First-principles data

| compound | system | method | remark | result |
|---|---|---|---|---|
| F + Ba system (two neutral atoms in free space) | most stable electronic state found, E = 0 for the dissociated atoms | scalar-relativistic LDA | not checked against measurements | V(r = 1.1 Å) 40.30 eV; V(r = 1.2 Å) 22.38 eV; V(r = 1.3 Å) 11.48 eV; V(r = 1.4 Å) 4.654 eV; V(r = 1.5 Å) 0.228 eV; V(r = 1.6 Å) -2.696 eV |
| Ag + Tl system (two neutral atoms in free space) | most stable electronic state found, E = 0 for the dissociated atoms | scalar-relativistic CCSD(T) | not checked against measurements | V(r = 0.9 Å) 504.2 eV; V(r = 1.1 Å) 209.7 eV |
| an isolated pair of neutral B and Sc atoms | lowest electronic state found, relative to the separate atoms | scalar-relativistic Hartree-Fock | not checked against measurements | V(r = 0.8 Å) 63.87 eV; V(r = 0.9 Å) 38.13 eV; V(r = 1 Å) 23.51 eV; V(r = 1.1 Å) 15.28 eV; V(r = 1.2 Å) 10.60 eV; V(r = 1.3 Å) 7.774 eV |
| an isolated pair of neutral Rb and Tl atoms | lowest electronic state found, relative to the separate atoms | scalar-relativistic r²SCAN | not checked against measurements | V(r = 0.8 Å) 687.4 eV; V(r = 0.9 Å) 425.3 eV; V(r = 1 Å) 269.2 eV |
| an isolated pair of neutral Kr and Ba atoms | lowest electronic state found, relative to the separate atoms | scalar-relativistic PBE0 | not checked against measurements | V(r = 0.8 Å) 600.6 eV; V(r = 0.9 Å) 386.6 eV; V(r = 1 Å) 261.3 eV; V(r = 1.1 Å) 182.3 eV; V(r = 1.2 Å) 129.3 eV; V(r = 1.3 Å) 92.32 eV |
| B + Kr system (two neutral atoms in free space) | most stable electronic state found, E = 0 for the dissociated atoms | scalar-relativistic CCSD(T) | not checked against measurements | V(r = 1.5 Å) 6.010 eV; V(r = 1.6 Å) 4.260 eV; V(r = 1.8 Å) 2.293 eV; V(r = 2 Å) 1.306 eV; V(r = 2.2 Å) 0.747 eV; V(r = 2.4 Å) 0.414 eV |
| Co + Zr system (two neutral atoms in free space) | most stable electronic state found, E = 0 for the dissociated atoms | scalar-relativistic r²SCAN | not checked against measurements | V(r = 0.25 Å) 10953.1 eV; V(r = 0.3 Å) 7139.3 eV; V(r = 0.35 Å) 4750.7 eV; V(r = 0.4 Å) 3308.2 eV; V(r = 0.45 Å) 2367.2 eV; V(r = 0.5 Å) 1724.9 eV |
| S + Lu system (two neutral atoms in free space) | most stable electronic state found, E = 0 for the dissociated atoms | scalar-relativistic CCSD(T) | not checked against measurements; less sure, as one determinant describes the pair poorly | V(r = 1.1 Å) 77.52 eV; V(r = 1.2 Å) 50.01 eV |
| K + V system (two neutral atoms in free space) | most stable electronic state found, E = 0 for the dissociated atoms | scalar-relativistic PBE0 | not checked against measurements | V(r = 0.5 Å) 893.8 eV; V(r = 0.6 Å) 528.6 eV; V(r = 0.7 Å) 314.4 eV; V(r = 0.8 Å) 186.6 eV; V(r = 0.9 Å) 117.9 eV; V(r = 1 Å) 78.98 eV |
| Sc + Br system (two neutral atoms in free space) | most stable electronic state found, E = 0 for the dissociated atoms | scalar-relativistic Hartree-Fock | not checked against measurements | V(r = 1.2 Å) 59.47 eV; V(r = 1.3 Å) 41.11 eV; V(r = 1.4 Å) 27.60 eV; V(r = 1.5 Å) 18.17 eV; V(r = 1.6 Å) 11.51 eV; V(r = 1.8 Å) 3.435 eV |
| C + Mg system (two neutral atoms in free space) | most stable electronic state found, E = 0 for the dissociated atoms | scalar-relativistic PBE0 | not checked against measurements | V(r = 1.3 Å) 7.480 eV; V(r = 1.4 Å) 4.283 eV; V(r = 1.5 Å) 1.931 eV; V(r = 1.6 Å) 0.367 eV; V(r = 1.8 Å) -1.238 eV; V(r = 2 Å) -1.718 eV |
| P + Xe system (two neutral atoms in free space) | most stable electronic state found, E = 0 for the dissociated atoms | scalar-relativistic ωB97M-V | not checked against measurements | V(r = 0.25 Å) 8496.6 eV; V(r = 0.3 Å) 5672.3 eV; V(r = 0.35 Å) 3877.5 eV; V(r = 0.4 Å) 2721.1 eV; V(r = 0.45 Å) 1977.9 eV; V(r = 0.5 Å) 1484.1 eV |
| Cr + Ge system (two neutral atoms in free space) | most stable electronic state found, E = 0 for the dissociated atoms | scalar-relativistic LDA | not checked against measurements | V(r = 0.25 Å) 8190.1 eV; V(r = 0.3 Å) 5313.9 eV; V(r = 0.35 Å) 3651.1 eV; V(r = 0.4 Å) 2545.6 eV; V(r = 0.45 Å) 1757.2 eV; V(r = 0.5 Å) 1243.5 eV |
| an isolated pair of neutral C and N atoms | lowest electronic state found, relative to the separate atoms | scalar-relativistic ωB97M-V | not checked against measurements | V(r = 0.05 Å) 8781.4 eV; V(r = 0.07 Å) 5636.0 eV; V(r = 0.1 Å) 3402.1 eV; V(r = 0.125 Å) 2411.8 eV; V(r = 0.15 Å) 1778.9 eV; V(r = 0.2 Å) 1044.6 eV |
| P + Sr system (two neutral atoms in free space) | most stable electronic state found, E = 0 for the dissociated atoms | scalar-relativistic PBE0 | not checked against measurements | V(r = 1.1 Å) 79.47 eV; V(r = 1.2 Å) 52.24 eV; V(r = 1.3 Å) 34.37 eV; V(r = 1.4 Å) 22.77 eV; V(r = 1.5 Å) 15.23 eV; V(r = 1.6 Å) 10.23 eV |
| He + Li system (two neutral atoms in free space) | most stable electronic state found, E = 0 for the dissociated atoms | scalar-relativistic r²SCAN | not checked against measurements | V(r = 0.6 Å) 22.66 eV; V(r = 0.7 Å) 14.04 eV; V(r = 0.8 Å) 8.736 eV; V(r = 0.9 Å) 5.467 eV; V(r = 1 Å) 3.457 eV; V(r = 1.1 Å) 2.225 eV |